rev-vdW-DF2 gives atomic H adsorbed on TiN(111), with a full layer of NH in the places of the next N (areal density of adsorbates: 1.08 nm⁻²) (remark: an idealized termination) a shortest bond length between an H atom of the adsorbate and an N atom of the surface of 1.03 Å.